Calculated properties

formula & system & method & remark & result \\
\hline
amorphous In-Ga oxide (In:Ga = 1:2) & O atom (neighbours In at 2.08 Å (which has 6 O), In at 2.17 Å (6 O), In at 2.17 Å (5 O), In at 2.63 Å (5 O); 2.7 Å from the defect) at interstitial H (charge -1; as H on metal; nearest metals In at 1.8 Å, In at 2.0 Å, Ga at 2.8 Å, In at 3.0 Å and In at 3.6 Å) & LAK on r2SCAN geometries & such values missed their lab check; a learned potential made the glass; usually not the lowest form at this charge; includes a lasting rearrangement of the glass & C_Q (e²qQ/h) of ¹⁷O -2.51 MHz; asymmetry η$_{Q}$ of the quadrupole coupling tensor 0.63 \\
amorphous indium gallium zinc oxide with an atomic ratio of In:Ga:Zn = 2:2:1 & O atom (bonded to 2 In and 2 Zn; 3.36 Å from the defect) at interstitial H (charge +1; as a hydroxyl; nearest metals Ga at 2.5 Å, Zn at 2.6 Å, In at 2.8 Å, In at 2.8 Å and In at 3.0 Å) & r²SCAN & such values missed their lab check; a learned potential made the glass & C_Q (e²qQ/h) of ¹⁷O 3.35 MHz; asymmetry η$_{Q}$ of the quadrupole coupling tensor 0.58 \\
low-density a-InGaZnO$_{4}$ (ρ = 4.75 g/cm³) & O atom (bonded to 3 In and 1 Ga; to 2 In and 1 Ga without the defect; 2.70 Å from the defect) at interstitial H (charge -1; as H on metal; nearest metals Zn at 1.7 Å, In at 1.9 Å, In at 3.4 Å, Zn at 3.5 Å and Ga at 3.5 Å) & r²SCAN & such values missed their lab check; a learned potential made the glass; usually not the lowest form at this charge; includes a lasting rearrangement of the glass & C_Q (e²qQ/h) of ¹⁷O -4.52 MHz; asymmetry η$_{Q}$ of the quadrupole coupling tensor 0.65 \\
amorphous indium gallium zinc oxide with an atomic ratio of In:Ga:Zn = 4:2:3 & O atom (bonded to 3 In; 2.88 Å from the defect) at an O vacancy holding one H (charge +1; as H on metal; the missing O was bonded to 3 In; nearest metals In at 2.0 Å, In at 2.2 Å, In at 2.2 Å, Ga at 3.0 Å and Zn at 3.1 Å) & HSE06 on r2SCAN geometries & such values missed their lab check; a learned potential made the glass & C_Q (e²qQ/h) of ¹⁷O 5.79 MHz \\